Calculated properties

Q: What does PBEsol give for the band of the bend of SiH bonded to two Cl and O (the lower in wavenumber of 2 such; one mode per cell) at the reacting site after the step O-H* + SiHCl3 → O-SiHCl2* + HCl on amorphous SiO2 surface with 4.1 OH groups per nm² (computational cell 1.5 nm² in area) (remark: not checked against measurements; one small patch, and a learned potential made the glass; the product may have lower forms)?
A: The absolute IR intensity A per cell (E-field perpendicular to the surface) is 23 km/mol.

Q: What does B2GP-PLYP-D3(BJ)//ωB97X-D3(BJ) give for the ionizing collision of an electron with a free WCl4Br molecule producing WCl3Br + Cl⁺ + 2e (remark: not checked against measurements)?
A: The minimum energy thermochemically required for the reaction at 0 K is 15.76 eV.

Q: What does HSE06-D3(BJ)//r²SCAN+rVV10 give for the reaction I* + H* → HI(g) (recombinative desorption) at the two atoms of one dimer (Si-I and Ge-H) on Si(001) 2×1 surface without co-adsorbates (slab model with a 2.36 nm² lateral cell) (remark: not checked against measurements)?
A: The E_rxn to fully separated products is 2.64 eV.

Task: estimate the CCSD(T)//ωB97X-D3(BJ) result for the gas-phase reaction NH3 + Si(CH3)(OSiH3)3 → CH4 + Si(NH2)(OSiH3)3 (second reactant: a molecular model of a methyl; surface modeled: a low-k organosilicate) (remark: not checked against measurements).
Answer: reaction enthalpy ΔH_r (298 K) -63.8 kJ/mol